First-principles data

Within r²SCAN, Ag7O4 (R-3m) is found to have a computed band gap of 0.00 eV.
Within r²SCAN, the Hf-Mn-Al compound HfMnAl (#38) is found to have a magnetic moment of 0.34 μB per atom.
Within HSE06+D3, vanadium technetium chloride (VTcCl6) (#5) is found to have a maximum magnetic moment on an individual atom of 2.08 Bohr magnetons and a magnetization of 0.00 T.
CaCdCl2F2 (#99) was studied in r²SCAN, where its ΔHf equals -2.69 eV/atom.
Within HSE, Rb2AgLaBr6 (Fm-3m) is found to have a computed band gap of 4.42 eV.
rubidium thallium lead telluride (RbTlPbTe3) (#63) was studied in r²SCAN+rVV10, where its mass per unit volume equals 6.51 g/cm^3 and its atomisation energy per atom equals 2.88 eV/atom.
Cs2AgICl6 (#139) was studied in r²SCAN+rVV10, where its magnetic moment equals 0.00 μB per atom.
KAg2BS3 (Imm2) was studied in r²SCAN+rVV10, where its mass per unit volume equals 4.14 g/cm^3, its ΔE vs. competing phases equals 48 meV/atom and its atomisation energy per atom equals 3.84 eV/atom.